Calculated properties

We ran rev-vdW-DF2 on the reaction cyclo[C(CH2CH3)CH2CHCHCHCH]* → PhEt* + H* on Ru(10-11) (PhEt: ethylbenzene) (remark: this method missed its lab check) and found that its energy barrier for the surface reaction from the adsorbed initial state is 0.27 eV.